DFT results

We ran r2SCAN+rVV10 on Ag2ReCl6 (I4/m, #87) and found that its magnetic moment per atom is 0.00 μ_B/atom.
We ran r2SCANh on BeRuS2 (P3m1) and found that its magnetic moment per atom is 0.00 μ_B/atom.
We ran r2SCAN+rVV10 on PbUBr (P4/nmm) and found that its magnetic moment per atom is 0.00 μ_B/atom.
We ran r²SCAN on Li8Fe3Pd9 (Pmmm, #47) and found that its magnetic moment per atom is 0.58 μ_B/atom.
When RaPa2O6 (P-3m1, #164) is calculated with r²SCAN, the magnetic moment per atom is 0.00 μ_B/atom.
We ran vdW-DF-cx on 1T-PtTe2 and found that its magnetic moment per atom is 0.00 μ_B/atom.
We ran r²SCAN on C15b ZrNi5 and found that its magnetic moment per atom is 0.26 μ_B/atom.
When Sb2S3 (C2) is calculated with r2SCAN+rVV10, the magnetic moment per atom is 0.00 μ_B/atom.
When BaCu2TiS4 (Pma2, #28) is calculated with GGA-PBE, the magnetic moment per atom is 0.00 μ_B/atom.
We ran r²SCAN on RbLu2F7 (P-31c, #163) and found that its magnetic moment per atom is 0.00 μ_B/atom.
We ran GGA-PBE on CsYZnTe3 (Cmcm, #63) and found that its magnetic moment per atom is 0.00 μ_B/atom.
We ran r²SCAN on MnAlB4 (P6/mmm, #191) and found that its magnetic moment per atom is 0.00 μ_B/atom.